Calculations on a germanium–nitrogen defect pair (Ge_Ga–N_i) in GaN (net spin 1 μB at charge +1 and 0 μB at charge 0) with HSE06 + one-dimensional multiphonon theory (remark: the carrier changes its orbital on the way; other routes probably dominate; such values missed their lab check badly, and real capture can be far faster) yield a σ_n (direct multiphonon, 300 K, q = +1) of 1.8e-17 cm², a σ_n (direct multiphonon, 150 K, q = +1) of 1.4e-17 cm², a σ_n (direct multiphonon, 450 K, q = +1) of 2.7e-17 cm², an electron capture coefficient C_n at 300 K by direct multiphonon capture, initial charge state +1 of 4.7e-10 cm³/s and an E_σ for electron capture near 300 K, initial charge state q = +1 of 0.02 eV.